DFT results

Crystal & System & Method & Remark & Result \\
\hline
unpassivated W(110) surface & reaction MoO2Cl2 → MoO2Cl* + Cl* (dissociative adsorption), 1.13 nm² slab cell & r2SCAN+rVV10 & - & zero-point correction to the reaction energy (from the separated reactants to the product) 0.02 eV \\
gas-phase dissociative ionization e⁻ + IrCp(CO)(CNMe) → Ir(CO)(CNMe)⁺ + Cp + 2 e⁻ & CNMe: methyl isocyanide & ωB97M-V//ωB97X-D3(BJ) & not checked against measurements; a ground state's spin is unsure & thermochemical threshold energy at 0 K 11.27 eV \\
MgCl2(10-14) & reaction Mg* + Cl* + H2O(g) → Mg(OH)* + HCl(g) at a top Mg atom (originally bonded to 5 Cl), 1.56 nm² cell & r2SCAN+rVV10 & not checked against measurements & reaction energy of the ligand's uptake 0.00 eV \\
HNCO adsorbed on hydroxylated α-Al2O3(0001), with 15.3 bridging OH per nm² & coverage 0.73 per nm², intact & r2SCAN+rVV10 & - & shortest hydrogen bond (N-H···O, from the adsorbate's H to the acceptor) 1.55 Å; largest change in N-H bond length on adsorption 0.067 Å; largest change in C-O bond length on adsorption 0.008 Å; largest change in C-N bond length on adsorption -0.004 Å \\